DFT results

Formula  System  Method  net Bader charge on the Y atom [e]  Combined Bader charge of the ligands [e]  Y atom outward displacement [Å]  Shortest yttrium–surface bond length [Å]  CN of Y to the surface (remaining bonds, excluding ligands)
YF₃(010) + 1 YF₃ unit  added Y atom (originally bonded to 6 F) carrying 2 CH3 (the surface has 2 F fewer), periodic surface cell, 1.66 nm² in area  r2SCAN+rVV10  2.23  -1.34  0.04  2.12  4